Calculated properties

InGaZnO₄ (amorphous, low density, 5.24 g/cm³), H atom (neighbours Ga at 1.59 Å (which has 4 O), Zn at 1.91 Å (3 O); nearest O at 2.76 and 2.84 Å) at an O vacancy holding two H (charge 0; as two H on metals; the missing O was bonded to 2 Ga and 1 Zn; nearest metals Ga at 1.9 Å, Zn at 2.1 Å, Ga at 2.2 Å, In at 3.4 Å and Ga at 3.7 Å) | HSE06 on r2SCAN geometries (remark: such values missed their lab check, which had only other elements; a learned potential made the glass) | quadrupole coupling C_Q of ²H: 0.087 MHz | field-gradient asymmetry η: 0.09